Computed values

1. In at the Σ13 (31-40)[0001] symmetric tilt grain boundary in hcp Ru, Ru substitutional site, 0.9 Å off the boundary plane, 1 solute/0.83 nm²: r2SCAN (remark: this method missed its lab check) solute binding energy relative to a substitutional site in bulk Ru, negative if bound -1.02 eV